Computed values

When VSi2 on 4H-SiC(0001) is calculated with DFT-r2SCAN, the interfacial energy γ is 2.49 J m-2.
We ran r²SCAN+rVV10 with HSE06 band edges on a monoclinic HfSe3(101)/orthorhombic Sb2Se3(100) junction and found that its valence band offset ΔE_v (positive if lower in Sb2Se3) is 0.20 eV and its conduction band offset ΔE_c (positive if lower in Sb2Se3) is -0.32 eV.
When I-42d ZnSnP2(100) on P-4m2 Si3Ge(110) [diamond structure (100)], fit 2 is calculated with r²SCAN+rVV10 with HSE06 band edges (remark: not checked against measurements), the valence band offset ΔE_v (positive if lower in Si3Ge) is -0.71 eV and the conduction band offset ΔE_c (positive if lower in Si3Ge) is 0.18 eV.
We ran r²SCAN with hybrid band edges on amorphous Ge0.6Hf0.4O2 on GaN (remark: a learned potential made the glass) and found that its hole injection barrier is 1.485 eV.
We ran r²SCAN+rVV10 on the interface between Ag(001) and La2SiO5(100) (X1 oxyorthosilicate structure) (remark: this method failed a lab check: a work of adhesion's change between two substrates) and found that its work of separation W_sep is 0.75 J m-2, its work of adhesion (lesser of the work of separation and twice the metal surface energy) is 0.75 J m-2 and its Young–Dupré contact angle is 115 degrees.
We ran r²SCAN with HSE06 band edges on ScIr/Si(110) (remark: this method failed its lab check) and found that its electron barrier height is 0.30 eV and its hole barrier height is 0.81 eV.
We ran r²SCAN+rVV10 on a cubic CoGa(110)/cubic InP(110) junction (remark: this method failed a lab check: work of separation) and found that its work of separation W_sep is 1.79 J m-2.
We ran r²SCAN+rVV10 on F-43m GaSb(110) on F-43m InP(110) and found that its ideal work of separation is 1.55 J m-2, its minimum distance across the interface is 2.35 angstrom and its potential step due to the interface dipole is -0.07 eV.
When hexagonal Zr(0001)/orthorhombic Bi2TeO5(100) is calculated with r²SCAN+rVV10 with HSE06 band edges (remark: this method failed a lab check: a barrier's change between two metals on one substrate), the electron barrier height is 0.98 eV and the hole barrier height is 2.10 eV.
When a cubic PtIn2(111)/tetragonal WSi2(110) junction is calculated with r²SCAN+rVV10, the work of separation W_sep is 1.96 J m-2, the minimum interfacial distance is 2.59 angstrom and the work function difference (PtIn2 minus WSi2) is -0.05 eV.
We ran r²SCAN+rVV10 on a monoclinic XeF3(10-1)/orthorhombic Ag2O3(110) junction and found that its work of separation W_sep is 0.39 J m-2, its minimum interfacial distance is 2.23 angstrom and its interfacial dipole shift is 0.87 eV.
When a tetragonal CaO2(001)/tetragonal ZnP2(001) junction is calculated with r²SCAN+rVV10, the work of separation W_sep is 1.29 J m-2, the minimum interfacial distance is 1.54 angstrom and the interfacial dipole shift is -0.70 eV.
We ran r²SCAN+rVV10 on a hexagonal CrSb(10-10)/trigonal CaMg2N2(10-11) junction and found that its minimum interfacial distance is 2.20 angstrom and its interfacial dipole shift is 2.91 eV.
We ran DFT-r2SCAN on Rh2Sn on 4H-SiC(0001) and found that its interfacial energy γ is 0.78 J m-2.
We ran r²SCAN+rVV10 on the interface between W(110) and Ga-ended Ti2GaC(0001) (211 MAX structure) and found that its work of separation W_sep is 4.72 J m-2, its work of adhesion (lesser of the work of separation and twice the metal surface energy) is 4.72 J m-2, its Young–Dupré contact angle is 78 degrees and its metal–substrate distance is 2.12 angstrom.
When a cubic NiO(100)/monoclinic SrBi2O4(100) junction is calculated with r²SCAN+rVV10 with HSE06 band edges, the valence band offset ΔE_v (positive if lower in SrBi2O4) is 0.21 eV and the conduction band offset ΔE_c (positive if lower in SrBi2O4) is 1.30 eV.
We ran r²SCAN with HSE06 band edges on crystalline IrTa on amorphous Al2O3 (remark: a learned potential made the glass; doubtful) and found that its hole barrier height is 4.267 eV.
When an orthorhombic Ca2SiO4(100)/tetragonal CuGaTe2(110) junction is calculated with r²SCAN+rVV10 with HSE06 band edges, the valence band offset ΔE_v (positive if lower in CuGaTe2) is -2.41 eV and the conduction band offset ΔE_c (positive if lower in CuGaTe2) is 2.32 eV.
When Fm-3m NiSi2(111) on R-3m KNdTe2(10-14) is calculated with r²SCAN+rVV10 (remark: this method failed a lab check: work of separation), the work of separation W_sep is 0.67 J m-2.
When Ia-3 AgSbF6(110) on Pmc21 ScAlN2(110) [wurtzite (10-10)] is calculated with r²SCAN+rVV10, the work of separation W_sep is 1.23 J m-2, the minimum interfacial distance is 1.88 angstrom and the interfacial dipole shift is 2.20 eV.
When a monoclinic V2O5(001)/rhombohedral CrI3(0001) junction is calculated with r²SCAN+rVV10 with HSE06 band edges, the valence band offset ΔE_v (positive if lower in CrI3) is -2.47 eV and the conduction band offset ΔE_c (positive if lower in CrI3) is -1.11 eV.
We ran r²SCAN+rVV10 on a trigonal SiTe2(10-10)/hexagonal InN(10-10) junction (remark: this method failed a lab check: work of separation) and found that its work of separation W_sep is 1.36 J m-2.
When P6/mmm YCo5(0001) on I-42d SiO2(101) is calculated with r²SCAN+rVV10 with HSE06 band edges (remark: this method failed a lab check: a barrier's change between two metals on one substrate), the electron barrier height is 2.32 eV and the hole barrier height is 5.51 eV.
We ran HSE06+SOC on In0.6875Ga0.3125As0.625P0.375/InGaP (In fraction 0.9375) on InP(001) and found that its conduction band offset ΔE_c (positive if lower in In0.6875Ga0.3125As0.625P0.375) is 0.239 eV, its valence band offset ΔE_v (positive if lower in In0.9375Ga0.0625P) is 0.290 eV, its calculated band gap of In0.6875Ga0.3125As0.625P0.375 is 0.836 eV and its calculated band gap of In0.9375Ga0.0625P is 1.365 eV.
When an orthorhombic ZnO2H2(001)/monoclinic ScNbO4(010) junction is calculated with r²SCAN+rVV10, the work of separation W_sep is 1.47 J m-2, the minimum interfacial distance is 1.99 angstrom and the interfacial dipole shift is 0.60 eV.
We ran r²SCAN+rVV10 on a hexagonal Be(0001)/orthorhombic CaSnO3(001) junction (remark: this method failed a lab check: work of separation) and found that its work of separation W_sep is 2.66 J m-2.
When the interface between W(110) and LaPO4(001) (monazite structure) is calculated with r²SCAN+rVV10 with HSE06 band edges, the electron barrier height is 2.86 eV.
When a film of a-B0.6Nd0.4O1.5 on GaN is calculated with r²SCAN with hybrid band edges (remark: a learned potential made the glass; 4f levels left out), the hole injection barrier is 0.879 eV.
We ran r²SCAN+rVV10 on a tetragonal ZrS(001)/tetragonal HfO2(001) junction and found that its minimum interfacial distance is 2.22 angstrom and its interfacial dipole shift is -0.41 eV.
When Zr3Si2 on diamond(110) is calculated with DFT-r2SCAN, the interfacial energy γ is 3.38 J m-2.
When Sn in place of Ge or Si at the interface of NiSi0.5Ge0.5(010) on Si0.5Ge0.5(001) (1.62×10¹⁴ per cm²) is calculated with DFT-HSE06 (remark: an idealized interface; the same calculation in r2SCAN failed its lab check), the electron SBH is 0.69 eV and the barrier height for hole injection from the contact is 0.23 eV.
When CoSi2(001)/Si(001) interface with 1/2 ML of Co and C substituted for Si (sheet concentration of 1.69×10¹⁴ atoms/cm²) is calculated with DFT-HSE06 (remark: another sort of site lies lower; the contact is strongly strained; a lone dopant may differ; an idealized interface; the same calculation in r2SCAN failed its lab check), the ΔE vs. main interface site (Si site, Si interior) is 0.16 eV, the energy at the substitutional site in the third Si atomic layer relative to the main interface site is 0.10 eV, the site energy when replacing a host atom in the second silicon atomic layer, with the main interface site taken as zero is 0.00 eV, the ΔE (interface interstitial minus main interface site) is -0.15 eV and the energy difference ΔE (Si site in the bulk-like region of CoSi2 minus main interfacial site) is 2.46 eV.